Computed values

At the DD-r2SCAN level, C on a lattice site next to C on a lattice site in alpha-germanium (spin magnetic moments of 0 and 1 μB in charge states -2 and -3, respectively, metastable in charge state -2) (remark: the pair isn't bound at some charges) shows an offset ΔQ of the potential energy curve minima for charge states -2 and -3 of 1.87 amu^½ Å and a largest single-atom relaxation between charge states -2 and -3 of 0.09 Å. At the RPBE//rev-vdW-DF2 level, the reaction Pt(CH3)(Cp)* → Pt(CH3)* + (Cp)* on Pt(111) (remark: an adsorbate's ring lies on the surface, and has nearly left its metal; the saddle has no imaginary mode on a rigid slab) shows an ETS − EIS, with the adsorbed reactant as initial state of 0.33 eV. At the rev-vdW-DF2 with HSE06 band edges level, Re on Ga's site in alpha-Ga2O3 (R-3c) (with the pure elements as reservoirs) (remark: not checked against measurements) shows a ΔHf (EF = E_VBM + Eg/2) of 1.99 eV and a most stable charge state with the Fermi level at midgap of 2 e. According to transition-state theory on PBEsol with r2SCAN+rVV10's prefactor, a single Ta adatom at a triangular-microfacet step edge (B step) on the (0001) face of Os (remark: the same calculation in r2SCAN+rVV10 missed its lab check on barriers) has a Γ_hop per path for step descent at 25 °C of 4.7e-08 s⁻¹, a Γ_hop per path for step descent at 100 °C of 0.00043 s⁻¹, a Γ_hop per path for step descent at 250 °C of 14 s⁻¹ and a Γ_hop per path for step descent at 400 °C of 4400 s⁻¹.